Crystal; Symmetry; System; experiment; Method; Remark; Result
hexagonal YCuAl; P6̄2m; -; -; DFT (r2SCAN); -; "shear modulus μ 46.9 GPa; Young's modulus 120 GPa"
quadruple perovskite NaCu₃V₄O₁₂; -; double counting: following, kelvin: 600; -; PBEsol+DMFT at 600 K, paramagnetic; -; "Eg (DMFT, paramagnetic) 0.0 eV; effective mass enhancement from dynamical mean-field theory 2.9; DMFT Sommerfeld coefficient per mole of formula units 89.1 mJ/(mol K²); DMFT long-time local moment along one axis in the paramagnetic state, maximum over sites 0.6 μ_B; maximum instantaneous local moment along a single axis (DMFT) 1.54 μ_B"
NaMnF4; P-1; -; -; DFT (PBE); -; ΔHf -2.58 eV/atom
tetragonal LiRhAs; P4/nmm; -; -; DFT (r2SCAN); -; total magnetic moment per atom 0.00 Bohr magnetons per atom
Cu6TaVS8; P-4m2; -; -; DFT (r2SCAN); -; "density 4.50 g/cm^3; decomposition energy (negative if stable) 0 meV per atom; atomization energy per atom 4.45 eV/atom"
hexagonal Cs₃VF₅; P6₃/mcm; -; -; r2SCAN+U; -; "highest magnetic moment on any atom 2.29 μ_B; net magnetization 0.00 T; min(E_non-FM) − EFM -7 meV per magnetic atom"
orthorhombic Tb₂RuS₄; Pbam; -; -; DFT (r2SCAN); 4f moments left out; total magnetic moment per atom 0.00 Bohr magnetons per atom
Th2P2Te; P-3m1; -; -; hybrid DFT (HSE06); -; calculated band gap Eg 1.03 eV
LiVCoGe; F-43m; -; -; DFT (PBE); -; mean atomic volume 11.9 Å³ per atom
orthorhombic LiOH; Ama2; -; "LiOH (P4/nmm): cohesive energy 1111.1 kJ/mol (298.15 K, atomisation enthalpy at 298 K); LiOH (tetragonal, P4/nmm): density 1.45 g/cm³"; r2SCAN+rVV10; -; "density 1.75 g/cm^3; decomposition energy (negative if stable) -73 meV per atom; atomization energy per atom 3.94 eV/atom"
orthorhombic CsNaBe₂O₃; Amm2; -; -; r2SCAN+rVV10; -; total magnetic moment per atom 0.00 Bohr magnetons per atom
LaLuSe2; R-3m; -; -; DFT (r2SCAN); -; ΔHf -2.03 eV/atom